With r²SCAN+rVV10, we obtain for OH adsorbed on Si(111) with monolayer CH3 termination of the top Si atoms (molecular adsorbate, areal density 0.87 nm⁻²) (remark: a bond of the surface opens) a shortest bond from adsorbate O to surface Si of 1.70 Å and a largest change in O-H bond length on adsorption of -0.008 Å. With r²SCAN, we obtain for the Mg-B pair (Mg on Cu's site and interstitial B) in Cu (Fm-3m) (108-site supercell, 2.27 Å apart, sharing 4 host neighbours, B beside 5 Cu) (remark: not checked against measurements; the lone B has another site of nearly the same energy) a binding energy (positive if they attract) of -0.254 eV. With PBE0-D3(BJ)//ωB97X-D3(BJ), we obtain for the post-reaction complex for the gas-phase ligand metathesis Zn(CH3)2 + BH3 → ZnH(CH3) + BH2CH3 (spin-zero state) (remark: not checked against measurements) an enthalpy at 298 K relative to the separated reactants of -147.3 kJ/mol. With PBEsol on rescaled r²SCAN geometries, we obtain for a freestanding NW (wire axis ∥ [0001], D = 0.44 nm) of TaN (P-6m2) (wire stoichiometry Ta2N2, 4 atoms in the 1D unit cell, temperature 300 K, axial current flow) (remark: not checked against measurements) a ballistic conductance (Fermi level shifted by -0.2 eV) of 1.30 G₀, a ballistic conductance (Fermi level shifted by -0.1 eV) of 1.86 G₀, a ballistic conductance (Fermi level shifted by +0.1 eV) of 1.95 G₀ and a ballistic conductance (Fermi level shifted by +0.2 eV) of 1.56 G₀. Calculations on NH3 adsorbed on germanium (100)-(2×1) with one SH and one H on every dimer, the SH groups lined up on the same side of the row (molecular adsorbate, areal density 0.78 nm⁻²) with HSE06-D3//r²SCAN+rVV10 (remark: not checked against measurements) yield an adsorption energy (negative if bound) of -0.42 eV. Calculations on a Ga vacancy near the interface of amorphous HfO2 on amorphous InGa3Zn2O8 (depth in a-InGa3Zn2O8 = 3.0 Å, relative to interface 1) with HSE06 (remark: one site in one model; a metastable level; the glass itself may hold the carrier; includes a wider rearrangement of the stack; this method missed its lab check) yield a transition level above valence band of amorphous InGa3Zn2O8 (0/-1) of 2.39 eV and a transition level above valence band of amorphous InGa3Zn2O8 (-1/-3) of 2.10 eV. Calculations on the reaction O-Ru(EtCp)* + H2O + H2O → O-Ru(OH)* + EtCpH + H2O (co-reactant's ligand exchange; following O-H* + Ru(EtCp)(dmpd) → O-Ru(EtCp)* + Hdmpd; the grafted Ru is bonded to one O and one OH of the surface; dmpd = 2,4-dimethylpentadienyl) on α-cristobalite SiO2(101) with 4.9 Q3 silanols (single Si-OH) per nm² (slab model with a 1.63 nm² lateral cell) with transition-state theory on r²SCAN+rVV10 (remark: this method missed its lab check on barriers; a lower path may exist; a spin crossing wasn't calculated; the products lie above the transition state) yield a log10 of the rate constant of crossing the barrier in s⁻¹ (from the adsorbed state, 100 °C) of -3.4, a log10 of the rate constant of crossing the barrier in s⁻¹ (from the adsorbed state, 200 °C) of 0.0, a log10 of the rate constant of crossing the barrier in s⁻¹ (from the adsorbed state, 300 °C) of 2.2 and a log10 of the rate constant of crossing the barrier in s⁻¹ (from the adsorbed state, 400 °C) of 3.7. Calculations on the second transition state in the aqueous cleavage of the Si-N bond of Si(NH2)F2-N(SiH3)2 (a cluster model of silicon nitride) by HF with H3O⁺ (3 further explicit waters, etchant at 1 mol/L, its parts already together, associative path; at this point: Si-O forms) with ωB97M-V/SMD//B3LYP-D4 yield a Si-N Wiberg bond order (bond to the leaving group) of 0.74, an intrinsic atomic orbital charge on the central Si of 1.94 e, an intrinsic atomic orbital charge on the leaving N of -1.34 e and a Si-O Wiberg bond order (forming bond) of 0.06. Calculations on the gas-phase dissociative ionization e⁻ + GeCl2(NH2) → GeCl(NH2) + Cl⁺ + 2 e⁻ with r²SCAN-D4//ωB97X-D3(BJ) (remark: not checked against measurements) yield a thermochemical threshold energy at 0 K of 15.17 eV. Calculations on half-Heusler BiNiMg with r²SCAN (remark: not checked against measurements) yield a ballistic conductance per area (across the (001) plane) of 0.669 ×10¹⁵ S/m², a ballistic conductance per area (across the (110) plane) of 0.656 ×10¹⁵ S/m², a ballistic conductance per area (across the (111) plane) of 0.683 ×10¹⁵ S/m² and a ballistic conductance per area (mean over all planes) of 0.670 ×10¹⁵ S/m². With r²SCAN, we obtain for an O atom (bonded to 3 Ga; to 2 Ga and 1 Zn without the defect; 3.89 Å from the defect) at interstitial H (charge +1; as a hydroxyl; nearest metals Zn at 2.4 Å, Zn at 2.4 Å, Ga at 2.7 Å, In at 2.9 Å and Zn at 3.4 Å) in amorphous InGaZnO4 of low density (4.75 g/cm³) (remark: not checked against measurements; a learned potential made the glass; without the cell's charged background, about 0.2 eV higher per unit of positive charge; with the core hole its sign may differ) an initial-state O 1s binding-energy shift (relative to its element's mean in the defect-free film) of 0.14 eV and an initial-state O 1s binding-energy shift (relative to the same atom without the defect) of 0.28 eV. Calculations on interstitial B at the coincidence interface of Al3Sc(111) with N-terminated TiN(111) (one solute atom per 0.87 nm², matched at 1:4 surface cells, rotated by 0°, TiN strained by -3.4% and -3.4%) with r²SCAN (remark: not checked against measurements; an idealized interface, with no sites tried inside the TiN) yield a segregation energy from an interstitial site in bulk Al3Sc (negative if bound) (most stable site) of 0.12 eV. With ωB97X-D3(BJ), we obtain for the transition state for the gas-phase ligand-exchange reaction WCl5 + SiH(CH3)3 → WHCl4 + SiCl(CH3)3 (doublet reaction channel) a Si-Cl distance (forming bond) of 2.44 Å and a Si-Cl Mayer bond order (forming bond) of 0.53. With r²SCAN+rVV10, we obtain for a top Ni atom (originally bonded to 5 Cl) carrying 2 hfac (the surface has 2 Cl fewer) on NiCl2(10-14) (1.44 nm² cell) (remark: crowded by its periodic images) a Bader charge of the Ni atom of 1.28 e, a total Bader charge of the ligands of -1.48 e, an outward displacement of the Ni atom of 0.30 Å, a length of the Ni atom's shortest bond to the surface of 2.37 Å and a number of the Ni atom's remaining bonds to the surface of 3. Calculations on [MnF(OH)(H2O)4](aq) (octahedrally coordinated, sextet spin state) with B3LYP-D4/C-PCM with 12 explicit outer waters yield a mean bond length from Mn to F of 2.136 Å, a mean bond length from Mn to hydroxide of 2.091 Å, a mean bond length from Mn to water of 2.274 Å, a number of hydrogen bonds donated to the outer waters of 8 and a number of hydrogen bonds accepted from the outer waters of 5. With scalar-relativistic CCSD(T), we obtain for an isolated pair of neutral Zn and La atoms (lowest electronic state found, relative to the separate atoms) (remark: not checked against measurements; less sure, as one determinant describes the pair poorly) an interaction energy (2 Å apart) of 4.074 eV and an interaction energy (2.2 Å apart) of 1.856 eV. With r²SCAN+rVV10, we obtain for hexafluorobutadiene adsorbed on hydroxylated bixbyite Y2O3(111), with 3.1 bridging OH per nm² (molecular adsorbate, areal density 0.52 nm⁻²) (remark: at best metastable, as a reacted form is lower in r2SCAN+rVV10) a net Bader charge on the adsorbate of -0.34 e and a vacuum level shift on adsorption of 0.66 eV. With optB88-vdW//rev-vdW-DF2, we obtain for AlCl on Al/Sc-terminated Al3Sc(111) (remark: the same calculation in rev-vdW-DF2 missed its lab check on binding energies) a harmonic free energy of adsorption at 10 Pa (200 °C) of -0.78 eV, a harmonic free energy of adsorption at 10 Pa (300 °C) of -0.55 eV and a harmonic free energy of adsorption at 10 Pa (400 °C) of -0.32 eV. Calculations on N at the Σ3 (112)[1-10] symmetric tilt grain boundary in bcc Mo (one solute atom per 0.73 nm²) with RPBE (remark: only its sign in r2SCAN was checked against measurements) yield a Rice-Wang change in the work of separation per solute atom (negative if embrittling) (solute left where the cleavage finds it) of -0.55 eV. Calculations on gaseous HfCl3(OPh) (name: trichloro(phenoxo)hafnium) with ωB97M-V without VV10//ωB97X-D3(BJ) yield a dipole moment of 2.58 D. Calculations on β1-ZnNi (P4/mmm) (crystal structure from r2SCAN) with PBEsol yield a mean Fermi velocity of 8.02 ×10⁵ m/s. Calculations on a carbon atom occupying a boron lattice site in cubic BAs (q = +1, n_def = 1 × 10²⁰ cm⁻³, no scattering by free carriers) with HSE06 (partly with r²SCAN force constants) + T-matrix and Boltzmann transport (remark: the same calculation in r2SCAN missed its lab check on dopants that give free carriers) yield a reduction of the lattice thermal conductivity at 300 K of 53 % and an added thermal resistivity at 300 K of 0.70 m K/kW. Calculations on the etch step (*C)3Si(OH) + HF(g) + H2O(g) → (*C)3SiF + H2O(g) + H2O(g) (HF replacing OH, with H2O as the proton's relay) on 4H-SiC(0001) slab with one OH adsorbed on each top-layer Si atom (simulation box with 0.98 nm² in-plane area) with transition-state theory on HSE06-D3(BJ)//r²SCAN+rVV10 (remark: r2SCAN+rVV10 missed its lab check on barriers; on the hexagonally stacked one of this polytype's two terraces) yield a log10 of the rate constant of crossing the barrier in s⁻¹ (from the adsorbed state, 25 °C) of -16.9, a log10 of the rate constant of crossing the barrier in s⁻¹ (from the adsorbed state, 250 °C) of -5.1 and a log10 of the rate constant of crossing the barrier in s⁻¹ (from the adsorbed state, 600 °C) of 1.1. With r²SCAN+rVV10, we obtain for the reaction O-H* + HfCpCl3 → O-HfCl3* + CpH (HfCpCl3 = trichloro(cyclopentadienyl)hafnium) on amorphous TiO2 with 4.1 OH per nm² (1.46 nm² cell) (remark: one patch of a glass that a learned potential made) a H-C distance at the transition state (a bond that the reaction forms) of 1.32 Å, a Hf-O distance at the transition state (a bond that the reaction forms) of 2.06 Å, a O-H distance at the transition state (a bond that the reaction breaks) of 1.32 Å and a lower bound on the transition state's imaginary frequency of 958 cm-1.